{"compound": "Al_In defect near the interface between amorphous Al2O3 and the amorphous In3GaZn2O8 beneath it", "system": "0.1 Å into the amorphous Al2O3 from interface 1, at a site bonded to 5 O", "method": "r2SCAN meta-GGA", "remark": "one site in one model; one charge is only metastable; the glass itself may hold the carrier; the same calculation in HSE06 missed its lab check", "thermodynamic charge-state transition energy (+1/0) measured from the valence band top of amorphous In3GaZn2O8 [eV]": 0.01}
{"compound": "F interstitial near the amorphous HfO2/amorphous In3GaZn2O8 interface", "system": "0.6 Å into the amorphous HfO2 from interface 2, bonded to 1 Hf at charge +1, bonded to 2 Hf at charge -1", "method": "TASK", "remark": "one site in one model; a metastable level in HSE06; includes a wider rearrangement of the stack; involves a charge at which the stack's own anions bond to each other; not converged with the cell's size; the same calculation in HSE06 missed its lab check", "thermodynamic charge-state transition energy (+1/0) measured from the valence band top of amorphous In3GaZn2O8 [eV]": 0.35}